Calculations on solid Zn2(C9H18NO)2(Et)2 (C9H18NO has SMILES CC1(C)CCCC(C)(C)N1[O-]) (molecular crystal, space group P-1, 1 formula unit per primitive cell, an ordered model of a disordered crystal) with rev-vdW-DF2 (remark: this method missed its lab check on differences between like compounds; melting and decomposition are ignored; this method overstates metal-organics' vapor pressures, on average over tenfold; this functional's sublimation energies depend on the pseudopotentials) yield a log10 of the vapor pressure in Pa (25 °C) of -5.1, a log10 of the vapor pressure in Pa (125 °C) of 0.4, a log10 of the vapor pressure in Pa (175 °C) of 2.2, a log10 of the vapor pressure in Pa (225 °C) of 3.7 and a sublimation temperature at a vapor pressure of 1 Torr of 446 K.